DFT results

aqueous cleavage of the Sb-O bond of Sb(OH)2-OSb(OH)2 (a cluster model of the native oxide of a III-V compound of Sb) by HF, 3 further explicit waters, etchant at 1 mol/L, associative path | ωB97M-V/SMD//B3LYP-D4 (remark: this method missed its lab check; the change with temperature is unreliable) | ΔG‡ at 80 °C (maximum rise in G from the reactants or any prior on- or off-path minimum) 50.4 kJ mol⁻¹ | log10 of the Eyring rate constant per bond (s⁻¹) at 80 °C and 1 M etchant 5.4